DFT results

Task: estimate the HSE06 hybrid DFT result for gallium-site boron next to an interstitial fluorine atom in wurtzite GaN (charge 0, spin 1/2, about Cs symmetry, nucleus: Ga with 4 N at 1.90 to 1.94 Å, 1.9 Å from the atom with the most spin, mean of 2 alike) (remark: the isotropic part lacks core polarization).
Answer: principal ⁶⁹Ga hyperfine value (smallest in size) -58.2 MHz, principal ⁶⁹Ga hyperfine value (middle in size) -60.3 MHz and principal ⁶⁹Ga hyperfine value (largest in size) -62.1 MHz

Q: What does HSE06 hybrid DFT give for titanium-site nickel in rutile TiO2 (space group P42/mnm, No. 136) (charge +2, spin 1, about Cs symmetry, nucleus: O with 1 Ni at 1.87 Å and 2 Ti at 1.92 to 2.09 Å, 2.62 Å from the atom with the most spin) (remark: a lower, rearranged state exists; the ground state is unsure)?
A: The isotropic ¹⁷O hyperfine coupling a is -5.78 MHz, the axial ¹⁷O hyperfine coupling b (A∥ = a + 2b) is -2.39 MHz, the quadrupole coupling eQVzz/h of ¹⁷O is -7.77 MHz, the field-gradient asymmetry η is 0.32, the net spin on the atom (in its Voronoi cell) is 0.044 electrons and the net s spin on the atom (in its PAW sphere) is 0.002 electrons.

Q: What does HSE06 hybrid DFT give for hafnium-site calcium next to hafnium-site niobium in monoclinic HfO2 (charge -2, spin 1/2, about C1 symmetry, nucleus: Hf with 7 O at 2.05 to 2.24 Å, 3.41 Å from the atom with the most spin) (remark: hardly checked against measurements for such a metal; the isotropic part lacks core polarization)?
A: The isotropic ¹⁷⁷Hf hyperfine coupling a is 15.0 MHz and the axial ¹⁷⁷Hf hyperfine coupling b (A∥ = a + 2b) is 0.31 MHz.

Q: What does r2SCAN+rVV10 give for an O vacancy with added N near the interface of amorphous Al2O3 on SnO(001) (2.7 Å into the SnO from interface 1) (remark: one site in one model; includes a wider rearrangement of the stack; a lower state of another sort isn't counted; not checked against measurements)?
A: The passivation reaction energy (negative if exothermic) exchanging atoms with N2 molecules (Fermi level at mid-gap of SnO) is 0.43 eV and the passivation reaction energy (negative if exothermic) from NH3, releasing 3/2 H2 (Fermi level at mid-gap of SnO) is 1.43 eV.